First-principles data

tetragonal ordered CuIn₀.₅Al₀.₅Te₂ in I4̄ was studied in r2SCAN+rVV10, where its rms displacement along one axis at 0 K (Cu) equals 0.052 Å, its rms displacement along one axis at 0 K (In) equals 0.042 Å, its rms displacement along one axis at 0 K (Al) equals 0.054 Å and its rms displacement along one axis at 0 K (Te) equals 0.039 Å.
Within HSE06 with spin–orbit coupling, hole carriers in monoclinic C₂H₆BaN₈O₄ in C2/c (remark: The holes are so heavy that they may hop rather than move in bands, which the calculation assumes) is found to have a highest power factor over relaxation time (300 K) of 8.0 ×10¹⁰ W/(m K² s), a highest power factor over relaxation time (600 K) of 9.8 ×10¹⁰ W/(m K² s) and a highest power factor over relaxation time (900 K) of 10 ×10¹⁰ W/(m K² s).
Within r2SCAN with spin–orbit coupling, holes in BaGe7P12 in R-3 (remark: The undoped crystal's own electrons and holes change the coefficient by 10 μV/K or more up to 10¹⁸ per cm³ at 900 K, and the second set's often at heavier doping and lower temperature too. Those values hang on the gap, and on giving electrons and holes the same relaxation time. r2SCAN usually makes a gap too narrow. HSE06 gives these bands a gap of 1.62 eV) is found to have a highest power factor over relaxation time (300 K) of 11 ×10¹⁰ W/(m K² s), a highest power factor over relaxation time (600 K) of 28 ×10¹⁰ W/(m K² s) and a highest power factor over relaxation time (900 K) of 38 ×10¹⁰ W/(m K² s).
rhombohedral La₂CoGaO₆ in R3̄ was studied in r2SCAN+U, where its electronic permittivity equals 5.53, its ionic permittivity equals 19.0, its refractive index equals 2.35, its birefringence equals 0.045, its reflectance below the gap equals 0.163 and its electronic polarisability equals 16.3 Å³ per formula unit.
Within r2SCAN+U, Sr8V6O19 in C2 is found to have an energy above hull of 6 meV/atom and a density of 5.15 g/cm³.
triclinic TeSe in P1 was studied in r2SCAN and r2SCAN+rVV10 (remark: signs depend on the cell's orientation), where its ions' part of the Pockels coefficient (r11) equals -9.49 pm/V, its ions' part of the Pockels coefficient (r62) equals 2.20 pm/V, its ions' part of the Pockels coefficient (r21) equals 0.73 pm/V, its ions' part of the Pockels coefficient (r22) equals 3.77 pm/V, its ions' part of the Pockels coefficient (r63) equals -2.64 pm/V and its ions' part of the Pockels coefficient (r23) equals -2.32 pm/V.
NbS3-I in P-1 was studied in r2SCAN+rVV10 and r2SCAN, where its strongest infrared line equals 323 cm-1, its strongest infrared line's intensity equals 79.2 km/mol, its total infrared intensity equals 391 km/mol and its highest polar longitudinal frequency equals 581 cm-1.
Within r2SCAN, YScW2N6 in C2/c is found to have an isochoric specific heat at 298 K of 0.310 J/(g K).